AlGaP$_2$ (P$\bar{4}$m2, tetragonal), P$\bar{4}$m2 configuration, 67% heteroatomic pairs; PBE0 (remark: doubtful: it includes the strain energy of another functional's geometry); configurational energy relative to the ordered P$\bar{4}$m2 structure containing 22% unlike pairs: 1.540 meV/atom
Al$_2$PAs (P$\bar{4}$m2, tetragonal), P$\bar{4}$m2 configuration, 67% heteroatomic pairs; r2SCAN+D3(BJ) (remark: doubtful: it includes the strain energy of another functional's geometry); configurational energy relative to the ordered P$\bar{4}$m2 structure containing 22% unlike pairs: 0.792 meV/atom